First-principles data

According to DFT-HSE06, interstitial H in K5Na3Mo4O16 (P1) has a transition level ε(+/0) measured from the VBM of 4.43 eV, a transition level ε(+/0) measured down from the CBM of 1.45 eV, a transition level ε(0/-) measured from the VBM of 4.62 eV and a transition level ε(0/-) measured down from the CBM of 1.26 eV.